* Nb3Sb (space group Pm-3n): DFT-PBE bulk modulus B_0 172 GPa
* AlCoO3 (space group C2/m, #12): r2SCAN+U bulk modulus B_0 206 GPa
* R-MnO2: DFT-r2SCAN bulk modulus B_0 154 GPa [measured: MnO2 (pyrolusite, P42/mnm): bulk modulus 260 GPa (isothermal)]
* C (space group Fd-3m, #227): DFT-r2SCAN bulk modulus B_0 451 GPa [measured: bulk modulus 440 GPa (diamond)]